DFT results

With DFT (LDA), we obtain for S3ScSe3Y5 (Cm, monoclinic) (remark: doubtful: it includes the strain energy of another functional's geometry) an energy of mixing from Sc2SeS and Y2SeS in the R3m structure of 17.70 meV/atom.